Calculated properties

* adsorbate-free Co(0001), surface Co atom (bonded to 9 Co, and to Cl of the adsorbate; 0.1 Å above the adsorbate-free surface's top heavy atom; one of 6 alike) beside reacted AlMeCl2 (split into CH3Al (on Co) and 2 × Cl (on Co)), at a coverage of 1.19/nm²: RPBE ΔSCF on r²SCAN+rVV10 geometries (remark: its lab check passed, but had no case like this; its calibration, in a metal, may not carry over; other products may be lower; about the mean of a spin-split line) Co 2p3/2 BE (vs. EF, one-point calibration to experiment) 778.09 eV